Calculated properties

Q: What does DFT (LDA) give for half-Heusler CoTiSb (+2.4% strain applied along the [110] axis)?
A: The energy relative to the unstrained cell is 5.755 meV/atom and the uniaxial stress, positive in tension is 4.646 GPa.

Q: What does PBE+D3(BJ) give for trigonal VTiCl6 (No. 162) (-0.8% strain applied along the [0001] axis) (remark: doubtful)?
A: The energy relative to the unstrained cell is 0.505 meV/atom.

Task: estimate the MS2 result for tetragonal BiCuOTe (No. 129) (under biaxial strain of -1% in the (001) plane).
Answer: energy relative to the unstrained cell 2.049 meV/atom and mean in-plane stress, positive in tension -1.503 GPa

Task: estimate the MACE-MPA-0 (machine-learned potential) result for C16 NiZr2 (No. 140) (under biaxial strain of +1.6% in the (001) plane).
Answer: energy relative to the unstrained cell 5.503 meV/atom and mean in-plane stress, positive in tension 2.925 GPa

Task: estimate the DFT (PBE) result for monoclinic SnZnO3 (No. 12) (ε_biax = +1.6% in the (100) plane, all other strains zero).
Answer: energy relative to the unstrained cell 5.006 meV/atom and mean in-plane stress, positive in tension 4.118 GPa

Task: estimate the PBEsol+D3 result for beta-BeO (under biaxial strain of +2% in the (001) plane).
Answer: energy relative to the unstrained cell 6.046 meV/atom and mean in-plane stress, positive in tension 6.938 GPa

Task: estimate the DFT (LDA) result for monoclinic GeSi4C5 (No. 8) (+3% strain applied along the [010] axis) (remark: doubtful: it includes the strain energy of another functional's geometry).
Answer: energy relative to the unstrained cell 22.62 meV/atom

Task: estimate the DFT (PBE) result for KLiTa2O6 (R3) (+2.4% biaxial strain in the (0001) plane) (remark: doubtful).
Answer: energy relative to the unstrained cell 13.43 meV/atom

Q: What does PET-OMAD-S+D3(BJ) (machine-learned potential) give for trigonal Sn3Ti2S5Se5 (No. 156) (under biaxial strain of +3% in the (0001) plane)?
A: The energy relative to the unstrained cell is 15.33 meV/atom and the mean in-plane stress, positive in tension is 3.766 GPa.

Q: What does Stillinger-Weber (force field) give for monoclinic Zn4Hg4S5Se3 (No. 8) (+2% strain applied along the [100] axis)?
A: The energy relative to the unstrained cell is 2.063 meV/atom and the uniaxial stress, positive in tension is 1.428 GPa.

Q: What does DFT (PBEsol) give for BaSrHf2O6 (P4/mmm) (+3.6% shear strain between [110] and [001])?
A: The energy relative to the unstrained cell is 4.912 meV/atom and the shear stress is 3.128 GPa.

Task: estimate the PET-OMat-S (machine-learned potential) result for monoclinic NiPtGe (No. 6) (under biaxial strain of +1.6% in the (010) plane).
Answer: energy relative to the unstrained cell 1.906 meV/atom and mean in-plane stress, positive in tension 1.062 GPa

Q: What does MACE-MPA-0 (machine-learned potential) give for monoclinic Si4GeCSn2 (No. 8) (ε_biax = +1.5% in the (001) plane, all other strains zero)?
A: The energy relative to the unstrained cell is 4.794 meV/atom and the mean in-plane stress, positive in tension is 2.304 GPa.

Task: estimate the SevenNet-l3i5+D3(BJ) (machine-learned potential) result for tetragonal TiCa2SiO6 (No. 123) (-0.5% strain applied along the [110] axis).
Answer: energy relative to the unstrained cell 0.239 meV/atom and uniaxial stress, positive in tension -1.487 GPa

Q: What does CHGNet 0.3.0+D3(BJ) (machine-learned potential) give for rhombohedral LuLiCs2Cl6 (No. 166) (+2.4% strain along [11-20], no Poisson relaxation)?
A: The energy relative to the unstrained cell is 1.689 meV/atom and the uniaxial stress, positive in tension is 0.759 GPa.

Q: What does PET-OMAD-S (machine-learned potential) give for rhombohedral HfGeSi4N8 (No. 160) (under biaxial strain of -3% in the (10-10) plane)?
A: The energy relative to the unstrained cell is 31.55 meV/atom and the mean in-plane stress, positive in tension is -18.67 GPa.